Simulation summary

Task: estimate the r²SCAN on r²SCAN+rVV10 geometries result for a surface Mo atom (bonded to 10 Mo, and to Cl of the adsorbate; level with the adsorbate-free surface's top heavy atom; one of 6 alike) beside intact adsorbed TiCl4 on bare Mo(110) (coverage 0.89 per nm²) (remark: partly dissociated, with a bond stretched by over 18%; at best metastable, as a reacted form is lower).
Answer: ground-state Bader charge of Mo 0.08 e, net Bader charge of the core-ionized molybdenum atom, core-hole charge included -0.34 e and CLS_max − CLS_min for Mo 3d5/2 over like atoms (initial state) 0.18 eV